Simulation summary

compound	system	method	remark	mean electrostatic potential at the atomic positions in layer 5 referenced to that in layer 4 (bottom layer counted first) [mV]	2D electron density gained by layer 5 from layer 4 beneath it [×10¹² cm⁻²]	mean electrostatic potential at the atomic positions in layer 6 referenced to that in layer 5 (bottom layer counted first) [mV]	2D electron density gained by layer 6 from layer 5 beneath it [×10¹² cm⁻²]
AbA CaC AbA BcB CaC AbA-stacked 6-layer MoS2	sites lettered from the bottom, anions in capitals	r2SCAN+rVV10	not checked against measurements	-56.5	1.76	-62.3	1.77